Calculated properties

bare W(100) slab, one impact of a neutral 8 eV He atom, normally incident, aimed 1.19 Å from a top-layer W atom and 1.11 Å from one 1.5 Å deep, substrate temperature 0 K, depths relative to the highest substrate atom, negative above it; r2SCAN molecular dynamics (remark: one trajectory, not a mean); kinetic energy of the projectile at t = 24 fs: 3.80 eV; kinetic energy of the projectile at t = 33.9 fs: 4.22 eV; kinetic energy of the projectile at t = 46.2 fs: 6.66 eV; kinetic energy of the projectile at t = 56.7 fs: 7.46 eV; kinetic energy of the projectile at t = 63.5 fs: 7.51 eV
Si(100)-(2×1), with one Cl on each dimer atom, one impact of a neutral 5 eV H atom, incident along the normal, on a line that passes 1.91 Å from Si 1.2 Å below the top and 0.14 Å from Si 2.5 Å below the top, slab at 0 K, depths below the host's highest atom, negative above it; r2SCAN molecular dynamics (remark: one trajectory, not a mean); kinetic energy of the projectile at t = 12.4 fs: 5.40 eV; kinetic energy of the projectile at t = 14.3 fs: 5.19 eV; kinetic energy of the projectile at t = 16.7 fs: 0.06 eV; kinetic energy of the projectile at t = 20.1 fs: 4.75 eV; kinetic energy of the projectile at t = 26.5 fs: 4.14 eV; kinetic energy of the projectile at t = 33.4 fs: 3.86 eV